| Crystal | Symmetry | System | Functional | Remark | Result |
|---|---|---|---|---|---|
| fergusonite YNbO4 | C2/c | V substituting for Nb, 1 in 4 | r²SCAN+rVV10 | doubtful: it includes the strain energy of another functional's geometry | substitutional energy 1.5 eV |
| CoCuSnBi (11-20) surface | P3m1, #156 | film 8.1 angstroms in thickness | SevenNet-l3i5 (machine-learned potential) | doubtful: this method may have relaxed the cell to another structure than the given one | γ_surf 0.8 J m⁻² |
| Hf2FeCu | Fm-3m | neutral Cu vacancy, 32-atom cell, from the pure elements | PET-OMat-S (machine-learned potential) | - | formation energy 0.7 eV |
| Ag7InSn2 | C2/m, #12 | - | DFT-PBEsol | - | bulk modulus B 94 GPa |
| BaAu2AlSn | P4/nmm, #129 | - | DFT-PBEsol | - | mean atomic volume 24 Å3/atom |
| ZrTiCoPd (110) surface | P4mm, #99 | film 6.3 angstroms in thickness | HISS | - | near-Fermi-level density of states (DOS, window half-width ≈ 0.2 eV) 0.597 states/eV per atom |
| La2Pd3ZnSn4 | C222, #21 | - | HSE03 | - | near-Fermi-level density of states (DOS, window half-width ≈ 0.4 eV) 0.366 states/eV per atom |
| TiNbCo8Al2 | P3m1, #156 | - | DFT-r2SCAN | doubtful | unit cell dimension a 4.723 Å; c 7.647 Å |
| Zr2ZnAl (010) surface | Amm2, #38 | film 5.0 angstroms in thickness | DFT-r2SCAN | - | work function φ 3.3 eV |
| Ti2MoAl (110) surface | P4/mmm, #123 | film 9.1 angstroms in thickness | DFT-PBEsol | - | γ_surf 2.3 J m⁻² |
| Bi2Sb2S3Te3 | Pm, #6 | - | HSE06+D3(BJ) | - | computed min. direct gap 0.872 eV; harmonic average of the effective mass of holes over crystal directions 0.217 m₀ |
| HfNi2Si2 (100) surface | P4/nmm, #129 | film 5.5 angstroms in thickness | DFT-r2SCAN | - | average nearest-neighbor distance 2.356 Å; height difference between the highest and lowest nuclei in the film 4.160 Å; separation of the closest pair of atoms 2.214 Å |
| V4Co5Pd | Cm, #8 | - | DFT-r2SCAN | doubtful: it includes the strain energy of another functional's geometry | mixing enthalpy with respect to Cmcm V2Co3 and Cmcm V2Pd3 3.537 meV per atom |
| antiperovskite Sc3InN | Pm-3m, #221 | - | optB88-vdW | - | near-Fermi-level density of states (DOS, window half-width ≈ 0.4 eV) 0.482 states/eV per atom |
| Hf3Ni2Ge3 | Cmcm | Zr substituting for Hf (9-fold site), 8.33% Zr | DFT-r2SCAN | - | near-Fermi-level density of states (DOS, window half-width ≈ 0.4 eV) 0.499 states/eV per atom |
| Sc2ZnAl (110) surface | P4/mmm, #123 | film 7.0 angstroms in thickness | DFT-PBEsol | - | near-Fermi-level density of states (DOS, window half-width ≈ 0.2 eV) 0.894 states/eV per atom |
| HgTlCl | - | (100)-oriented film, slab thickness of about 9 Å, indexed in the ordered cell, Cl atoms nearest the surface replaced with Br | DFT-PBEsol | - | E_vac − E_VBM 5.2 eV |
| HfCo2Ga | P4/mmm | Al substituting for Co, 1 in 16 | DFT-r2SCAN | - | unit cell dimension a 4.034 Å; c 3.346 Å; mean dopant–neighbour distance over the 12 closest atoms 2.741 Å; ΔV/V (per-atom volumes) 1.686 % |
| Sc4ZrRh (110) surface | C2/m, #12 | film 12.6 angstroms in thickness | vdW-DF-cx | - | work function φ 2.3 eV |
| PtTa2Te6 | C2/m | - | r²SCAN+rVV10 | - | theoretical density 8.875 g/cc; average nearest-neighbor distance 2.712 Å; unit cell dimension a 13.69 Å; length of lattice vector b 3.599 Å; c 11.29 Å; β (conventional cell) 117.1 ° |
| Mg2Sc2Pt3 (10-11) surface | R-3m, #166 | film 11.6 angstroms in thickness | HISS | - | near-Fermi-level density of states (DOS, window half-width ≈ 0.2 eV) 0.403 states/eV per atom |
| KFeSSe | P2, #3 | - | DFT-r2SCAN | - | computed width of the largest electronic gap close to E_F 1.141 eV; computed energy of the lowest unoccupied state relative to the highest occupied state 1.141 eV |
| CoNiPt2 | P-1, #2 | - | WC | - | near-Fermi-level density of states (DOS, window half-width ≈ 0.4 eV) 1.236 states/eV per atom; spin polarization near the Fermi level -51.73 %; highest spin moment of any atom 1.895 μB |
| Ca6Sn2NS | Fm-3m, #225 | indium replacing tin (InSn), substituted fraction x = 1/8 | DFT (LDA) | - | near-Fermi-level density of states (DOS, window half-width ≈ 0.4 eV) 0.489 states/eV per atom |